Calculated properties

Crystal	Space group	System	Method	Remark	Result
Ga$_{3}$AuCa$_{4}$	#25	neutral Au on the Ga site (site 2 of 3), 32-atom supercell, referenced to the pure elements	GGA-PBEsol	-	defect formation energy -0.43 eV
InNi$_{3}$	#194	Ag dopant on an In site, 1 out of 6	HSE03	doubtful: the cells may be in different spin or electronic states, so their differences needn't come from the stated change	density of states within about 0.4 eV of the Fermi level 0.351 states/eV per atom; spin polarisation near the Fermi level -29.42 %; net spin moment of the cell 12.2 μB; largest spin moment on one atom 0.801 μB
TaSr$_{3}$NaO$_{6}$	#167	neutral Sr-site vacancy, 44 atoms per supercell	GGA-PBEsol	-	net spin moment of the cell 2 μB; largest spin moment on one atom 0.203 μB
BaCaTe4	P4/nbm	(100) surface, 10.3 Å film	r2SCAN+D3(BJ)-ATM	-	ionization energy 4.86 eV